Calculated properties

We ran rev-vdW-DF2//r2SCAN+rVV10 on the reaction O(surface) + 2 HF(g) → 2 F(surface) + H2O(g) on initially bare m-WO3(001) at an oxygen replacement density of 3.7 nm⁻², with 2 F taking the place of each O (surface unit cell of 1.08 nm²) (remark: not checked against measurements; a rebuilt layer, which a real surface needn't reach) and found that its integral reaction energy at this coverage, averaged from zero coverage is -0.75 eV and its avg. reaction energy, initial coverage 2.8 nm⁻², final coverage as stated is -0.91 eV. When the reaction HBr(g) → HBr(surface, split or whole) on initially bare 4H-SiC(11-20), after adsorbing 0.9 HBr per nm² (1.07 nm² cell) is calculated with RPBE//r2SCAN+rVV10 (remark: r2SCAN+rVV10 missed its lab check on metals), the integral reaction energy at this coverage, averaged from zero coverage is -2.71 eV. When the reaction S(g) → S(surface) on initially bare Si-Co-Si-trilayer-terminated CoSi2(111) after adsorption of 0.9 S per nm² (surface unit cell of 1.10 nm²) is calculated with rev-vdW-DF2//r2SCAN+rVV10 (remark: not checked against measurements), the integral reaction energy at this coverage, averaged from zero coverage is -4.35 eV. When the reaction H(g) → H(surface) on asymmetric-dimer Si0.5Ge0.5(100)-p(2×2) dosed from the pristine state to 8.2 adsorbed H per nm² (surface unit cell of 1.23 nm²) is calculated with HSE06//r2SCAN+rVV10 (remark: r2SCAN+rVV10 missed its lab check on metals; a rebuilt layer, which a real surface needn't reach; one random arrangement of the alloy), the integral reaction energy at this coverage, averaged from zero coverage is -2.95 eV. We ran RPBE//r2SCAN+rVV10 on the reaction F(g) → F(surface) on Si(111):F with one F on every top-layer Si atom, plus 1.7 adsorbed F per nm² (surface unit cell of 1.15 nm²) (remark: r2SCAN+rVV10 missed its lab check on metals; a rebuilt layer, which a real surface needn't reach) and found that its integral reaction energy at this coverage, averaged from zero coverage is -3.82 eV. When the reaction HBr(g) → Br(surface) + 1/2 H2(g) on ZrN (100) surface, bare before adsorption, with 7.2 × 10¹⁴ Br atoms/cm² adsorbed (surface unit cell of 0.84 nm²) is calculated with rev-vdW-DF2//r2SCAN+rVV10 (remark: not checked against measurements), the integral reaction energy at this coverage, averaged from zero coverage is -1.93 eV. We ran rev-vdW-DF2//r2SCAN+rVV10 on the reaction HCl(g) → HCl(surface, split or whole) on OH-terminated a-InGaZnO4 with 5.2 HCl/nm² adsorbed (rearranged structure) (surface unit cell of 1.16 nm²) (remark: not checked against measurements; a rebuilt layer, which a real surface needn't reach; one patch of a glass that a learned potential made) and found that its integral reaction energy at this coverage, averaged from zero coverage is -1.42 eV and its avg. reaction energy, initial coverage 3.4 nm⁻², final coverage as stated is -1.26 eV. We ran HSE06//r2SCAN+rVV10 on the reaction H(surface) + 1/2 Br2(g) → Br(surface) + 1/2 H2(g) on partially Br-substituted Ge(111):H (one H per top Ge atom, 7.2 H nm⁻² exchanged for Br) (surface unit cell of 1.25 nm²) (remark: r2SCAN+rVV10 missed its lab check on metals) and found that its integral reaction energy at this coverage, averaged from zero coverage is -1.08 eV. We ran HSE06//r2SCAN+rVV10 on the reaction O(surface) + Br2(g) → 2 Br(surface) + 1/2 O2(g) on originally bare rutile-type SnO2(110) slab with 7.0 O nm⁻² removed and 2 Br added in place of each (surface unit cell of 1.29 nm²) (remark: not checked against measurements; a rebuilt layer, which a real surface needn't reach; sensitive to the slab's thickness) and found that its integral reaction energy at this coverage, averaged from zero coverage is 0.80 eV. We ran HSE06//r2SCAN+rVV10 on the reaction OH(surface) + 1/2 F2(g) → F(surface) + 1/2 O2(g) + 1/2 H2(g) on hydroxylated monoclinic ZrO2(001), with 7.5 bridging OH per nm², after replacing 0.9 OH per nm² by F (1.07 nm² cell) (remark: not checked against measurements) and found that its integral reaction energy at this coverage, averaged from zero coverage is -0.80 eV. We ran RPBE//r2SCAN+rVV10 on the reaction OH(surface) + 1/2 Br2(g) → Br(surface) + 1/2 O2(g) + 1/2 H2(g) on GaN(0001) with a mixed termination of 75% Ga–OH and 25% Ga–H2O, after Br replaces 5.7 × 10¹⁴ OH per cm² (surface unit cell of 1.05 nm²) (remark: not checked against measurements; a rebuilt layer, which a real surface needn't reach; the polar slab has an unscreened field; the starting surface has a lower form) and found that its integral reaction energy at this coverage, averaged from zero coverage is 1.29 eV. When the reaction 1/2 O2(g) → O(surface) on initially bare Nb(110), after adsorbing 9.8 O per nm² (0.92 nm² cell) is calculated with RPBE//r2SCAN+rVV10 (remark: r2SCAN+rVV10 missed its lab check), the integral reaction energy at this coverage, averaged from zero coverage is -4.21 eV and the avg. reaction energy, initial coverage 6.5 nm⁻², final coverage as stated is -3.82 eV. We ran RPBE//r2SCAN+rVV10 on the reaction O(surface) + F2(g) → 2 F(surface) + 1/2 O2(g) on originally bare rutile-type GeO2(110) slab with 0.9 O nm⁻² removed and 2 F added in place of each (surface unit cell of 1.07 nm²) (remark: not checked against measurements; sensitive to the slab's thickness) and found that its integral reaction energy at this coverage, averaged from zero coverage is -4.05 eV. When the reaction HBr(g) → HBr(surface, split or whole) on siloxane-bridged α-quartz SiO2(0001) with 2.8 HBr/nm² adsorbed on the bare surface (surface unit cell of 1.44 nm²) is calculated with RPBE//r2SCAN+rVV10 (remark: not checked against measurements; a rebuilt layer, which a real surface needn't reach), the integral reaction energy at this coverage, averaged from zero coverage is -0.48 eV and the avg. reaction energy, initial coverage 1.4 nm⁻², final coverage as stated is -0.38 eV. We ran rev-vdW-DF2//r2SCAN+rVV10 on the reaction HF(g) → F(surface) + 1/2 H2(g) on Ir(111) surface with a quarter monolayer of fcc-hollow O ((2×2) ordered) after taking up 23.6 F per nm² (surface unit cell of 1.02 nm²) (remark: r2SCAN+rVV10 missed its lab check; a rebuilt layer, which a real surface needn't reach) and found that its integral reaction energy at this coverage, averaged from zero coverage is 0.79 eV. When the reaction H2S(g) → S(surface) + H2(g) on initially clean Au(100) after adsorption of 3.0 S atoms per nm² (surface unit cell of 1.34 nm²) is calculated with rev-vdW-DF2//r2SCAN+rVV10 (remark: r2SCAN+rVV10 missed its lab check), the integral reaction energy at this coverage, averaged from zero coverage is -0.61 eV. When the reaction OH(surface) + 1/2 Br2(g) → Br(surface) + 1/2 O2(g) + 1/2 H2(g) on rearranged form of hydroxylated tetragonal SrTiO3(001), SrO-ended, with OH that bridge two Sr and lattice OH, after replacing 1.7 OH per nm² by Br (1.21 nm² cell) is calculated with r2SCAN+rVV10 (remark: not checked against measurements), the integral reaction energy at this coverage, averaged from zero coverage is 0.75 eV. We ran r2SCAN+rVV10 on the reaction 1/2 S2(g) → S(surface) on initially clean Rh(100) after adsorption of 0.9 S atoms per nm² (surface unit cell of 1.15 nm²) (remark: this method missed its lab check; its electronic state is in doubt) and found that its integral reaction energy at this coverage, averaged from zero coverage is -3.97 eV. We ran rev-vdW-DF2//r2SCAN+rVV10 on the reaction H2O(g) → O(surface) + H2(g) on initially clean Pd(111) after adsorption of 22.9 O atoms per nm² (surface unit cell of 0.79 nm²) (remark: r2SCAN+rVV10 missed its lab check; a rebuilt layer, which a real surface needn't reach; its electronic state is in doubt; r2SCAN+rVV10's magnetism here may be an artefact) and found that its integral reaction energy at this coverage, averaged from zero coverage is 1.64 eV. When the reaction HCl(g) → Cl(surface) + 1/2 H2(g) on In0.5Ga0.5As (110) surface, bare before adsorption, with 8.2 × 10¹⁴ Cl atoms/cm² adsorbed (surface unit cell of 1.46 nm²) is calculated with rev-vdW-DF2//r2SCAN+rVV10 (remark: r2SCAN+rVV10 missed its lab check on metals; a rebuilt layer, which a real surface needn't reach; the alloy is an ordered stand-in), the integral reaction energy at this coverage, averaged from zero coverage is -0.80 eV. When the reaction O(surface) + H2S(g) → S(surface) + H2O(g) on pristine a-Al2O3 after substitution of S for 2.7 O/nm² (surface unit cell of 1.11 nm²) is calculated with r2SCAN+rVV10 (remark: not checked against measurements; a rebuilt layer, which a real surface needn't reach; one patch of a glass that a learned potential made), the integral reaction energy at this coverage, averaged from zero coverage is 0.33 eV and the avg. reaction energy, initial coverage 0.9 nm⁻², final coverage as stated is 0.40 eV. We ran HSE06//r2SCAN+rVV10 on the reaction H(surface) + 1/2 F2(g) → F(surface) + 1/2 H2(g) on diamond(100)-(2×1), with one H on each dimer atom, after replacing 4.0 H per nm² by F (surface unit cell of 1.01 nm²) (remark: r2SCAN+rVV10 missed its lab check on metals) and found that its integral reaction energy at this coverage, averaged from zero coverage is -2.05 eV. When the reaction 1/2 H2(g) → H(surface) on initially clean Ru(10-10) after adsorption of 13.1 H atoms per nm² (surface unit cell of 0.92 nm²) is calculated with RPBE//r2SCAN+rVV10 (remark: r2SCAN+rVV10 missed its lab check; r2SCAN+rVV10's magnetism here may be an artefact), the integral reaction energy at this coverage, averaged from zero coverage is -0.39 eV and the avg. reaction energy, initial coverage 8.7 nm⁻², final coverage as stated is -0.28 eV. When the reaction OH(surface) + HBr(g) → Br(surface) + H2O(g) on AlN(10-10):OH,H (one OH per top Al, one H per top N) with 1.1 OH nm⁻² → Br (surface unit cell of 0.93 nm²) is calculated with RPBE//r2SCAN+rVV10 (remark: not checked against measurements; the starting surface has a lower form), the integral reaction energy at this coverage, averaged from zero coverage is -0.06 eV. When the reaction 1/2 F2(g) → F(surface) on initially clean Ag(111) after adsorption of 3.5 F atoms per nm² (surface unit cell of 0.86 nm²) is calculated with RPBE//r2SCAN+rVV10 (remark: r2SCAN+rVV10 missed its lab check), the integral reaction energy at this coverage, averaged from zero coverage is -2.22 eV and the avg. reaction energy, initial coverage 1.2 nm⁻², final coverage as stated is -2.22 eV. We ran HSE06//r2SCAN+rVV10 on the reaction H(g) → H(surface) on rearranged bare β-Si3N4(0001) after hydrogen adsorption to a coverage of 4.0 nm⁻² (surface unit cell of 1.50 nm²) (remark: not checked against measurements; its edge-sharing tetrahedra may be unusually reactive) and found that its integral reaction energy at this coverage, averaged from zero coverage is -3.71 eV. We ran r2SCAN+rVV10 on the reaction Br(g) → Br(surface) on restructured C54 TiSi2(001) with 7.7 Br nm⁻² adsorbed on the initially bare surface (surface unit cell of 1.57 nm²) (remark: not checked against measurements; a rebuilt layer, which a real surface needn't reach) and found that its integral reaction energy at this coverage, averaged from zero coverage is -3.28 eV. When the reaction HF(g) → HF(surface, split or whole) on aminated m-HfO2(001) (initially 3.8 μ-NH2 nm⁻² and 3.8 μ-OH nm⁻²) at an adsorbed HF coverage of 3.8 nm⁻² (surface unit cell of 1.05 nm²) is calculated with RPBE//r2SCAN+rVV10 (remark: not checked against measurements; a rebuilt layer, which a real surface needn't reach; the starting surface has a lower form), the integral reaction energy at this coverage, averaged from zero coverage is -1.73 eV and the avg. reaction energy, initial coverage 1.9 nm⁻², final coverage as stated is -1.32 eV.